## hexagonal Ru7B3 in P63mc
DFT (r2SCAN) results
maximum phonon energy: 81 meV

## cubic Lu4Ir7Ge6 in Im-3m
DFT (r2SCAN) results
maximum phonon energy: 32 meV

## TiGeSi in C2/c
DFT (r2SCAN) results
maximum phonon energy: 47 meV

## tetragonal Nb8In in I4/mmm
DFT (r2SCAN) results
maximum phonon energy: 30 meV

## alpha-Ga2O3 in R-3c, conduction electrons
PBEsol on HSE06 bands results
maximum phonon energy: 88 meV

## tetragonal LaC2 in I4/mmm
DFT (r2SCAN) results
maximum phonon energy: 220 meV

## hexagonal MoNiP2 in P63/mmc
DFT (r2SCAN) results
maximum phonon energy: 52 meV

## 1T-HfS2 in P-3m1, conduction electrons
PBEsol on HSE06 bands results
remark: The power factor isn't converged with the carriers' mesh of wavevectors
maximum phonon energy: 40 meV

## C15 LaMg2
DFT (r2SCAN) results
maximum phonon energy: 37 meV

## SrPtSi in P213
DFT (r2SCAN) results
maximum phonon energy: 49 meV

## Mg2Ni3Si in R-3m
DFT (r2SCAN) results
maximum phonon energy: 53 meV

## tetragonal Mg3PtAu2 in P4/mmm
PBEsol with spin–orbit coupling results
maximum phonon energy: 38 meV